DFT results

compound & space group & system & theory & remark & result \\
\hline
Pb$_8$S$_4$Se$_3$Te & P$\bar{1}$ & neutral Te-on-S antisite ($\mathrm{Te_{S}}$) (site 1 of 2), 32 atoms per supercell, pure elements as reference & hybrid DFT (HSE06) & doubtful: it includes the strain energy of another functional's geometry & formation energy 0.37 eV \\
Eu$_3$BaH$_4$Cl$_4$ & I4mm & - & PBEsol+SOC & - & magnetic moment per atom 1.74 μB/atom \\
PtVS$_4$ & C2/m & nanosheet, 2L & v2-sregTM & - & E$_{vac}$ − E$_F$ 6.04 eV \\
PbTe$_3$ (100) surface & P4/nmm & 13.4 Å thick layer & hybrid DFT (HSE06) & doubtful & E$_{vac}$ − E$_F$ 4.57 eV \\
K2SiAsP & Ima2 & - & MACE-MPA-0+D3(BJ) (machine-learned potential) & - & average volume per atom 27.4 A^3/atom \\
trigonal WVS3Se & No. 156 & neutral native Se interstitial (Se_i), 36-atom host supercell & HSE06+D3(BJ) & - & density of states N(E) averaged over approximately E$_F$ ± 0.4 eV 0.114 states/eV per atom; spin polarization ratio near the Fermi energy 8.96 %; total magnetic moment per cell 6.103 μ_B; largest atomic spin magnetic moment 1.126 μ_B \\
In$_4$PAs$_2$Sb & I$\bar{4}$2m & - & SevenNet-l3i5 (machine-learned potential) & - & elastic stiffness c44 25.60 GPa; Hill-averaged Poisson ratio 0.296; estimated Vickers hardness (empirical correlation) 3.229 GPa; longitudinal sound speed in the polycrystalline material 3.761 km/s; S-wave velocity of the polycrystalline material 2.025 km/s; elastic Debye temperature θ$_D$ 215.8 K \\
Cd$_3$S$_2$Te (10$\bar{1}$0) surface & P6$_3$mc & 7.4 Å thick layer & r2SCAN+rVV10 & - & conduction band minimum below the vacuum level 4.12 eV \\
TaMoS4 & P1 & - & HSEsol & - & density of states N(E) averaged over approximately E$_F$ ± 0.4 eV 0.334 states/eV per atom \\
MoPd2 & Cmcm & (100) surface, 16.4 Å film & DFT-PBEsol & - & E$_{vac}$ − E$_F$ 5.14 eV \\
SrGeN$_2$ (110) surface & I$\bar{4}$2d & 4.0 Å thick layer & hybrid DFT (HSE06) & - & E$_{surf}$ 1.09 J/m² \\
In$_3$Ag$_2$ (110) surface & C2/m & 9.0 Å thick layer & DFT (r2SCAN) & - & E$_{surf}$ 0.48 J/m² \\